First-principles data

compound, system, functional, remark, result
"(Be, Ti)-codoped w-AlN with Be on 25% and Ti on 25% of cation sites", "fully relaxed, one Al24Be12Ti12N48 SQS, lowest unconstrained polarization switching pathway found for 48 f.u.", r2SCAN+rVV10, -, volume per cation site (TS) 20.59 Å³; transition-state c/a ratio 1.558; computed band-gap energy (at the transition state) 1.95 eV
Co-substituted wurtzite ZnO (4.17% cation-site substitution), "fully relaxed, one Zn46Co2O48 SQS, lowest unconstrained polarization switching pathway found for 48 f.u.", r2SCAN+rVV10, -, volume per cation site (TS) 23.89 Å³; transition-state c/a ratio 1.602
tetragonal (P42/nmc) Hf0.75Zr0.25O2 with Ca on 6.25% of the cation sites and compensating vacancies on 3.12% of the O sites, "stress-free, one quasi-random Hf23Zr7Ca2O62 cell", r2SCAN+rVV10, "the tetragonal cell is distorted, and is tetragonal only on average", cell volume per cation 33.35 Å³
ferroelectric Pca21-phase HfO2 with uncompensated V_O (3.12% of O sites), "(001) film at +2% biaxial strain, Hf32O62 cell, lowest unconstrained path found for polarization reversal in 32 formula units", r2SCAN+rVV10, the saddle is unconfirmed, volume per cation site (TS) 34.22 Å³; computed band-gap energy (at the transition state) 1.58 eV
"(Be, Zr)-codoped w-GaN with Be on 16.7% and Zr on 16.7% of cation sites", "fully relaxed, one Ga32Be8Zr8N48 SQS, lowest unconstrained polarization switching pathway found for 48 f.u.", r2SCAN+rVV10, -, volume per cation site (TS) 22.98 Å³; transition-state c/a ratio 1.588; computed band-gap energy (at the transition state) 2.29 eV
"Al0.75Sc0.25N (wurtzite), Zr content 6.25% of cation sites, compensating cation vacancies 2.08% of cation sites", "(0001) layer, -2% biaxial strain, one quasi-random Al32Sc12Zr3N48 structure, lowest polarization-inversion path found with no constraint on the path, 48 formula units", r2SCAN+rVV10, -, volume per cation site (TS) 22.71 Å³; transition-state c/a ratio 1.585; computed band-gap energy (at the transition state) 2.50 eV
"AlN, layered hexagonal, buckling suppressed by constraint, cation-site dopants In (12.5%) and Gd (12.5%)", "zero pressure, one Al36In6Gd6N48 SQS", r2SCAN+rVV10, -, cell volume per cation 22.69 Å³; c/a axial ratio 1.296
antipolar orthorhombic (Pbca) HfO2 with Y on 12.5% of the cation sites and compensating vacancies on 3.12% of the O sites, "clamped to the polar phase's (111) plane at 0% biaxial strain, in its own lowest orientation, one quasi-random Hf28Y4O62 cell", r2SCAN+rVV10, -, "cell volume per cation 33.68 Å³; σ_∥ (mean in-plane stress, tensile positive) -0.8 GPa"
"GaN, layered hexagonal, buckling suppressed by constraint, cation-site dopants Sr (4.17%) and Zr (4.17%)", "zero pressure, one Ga44Sr2Zr2N48 SQS", r2SCAN+rVV10, -, cell volume per cation 23.09 Å³; c/a axial ratio 1.406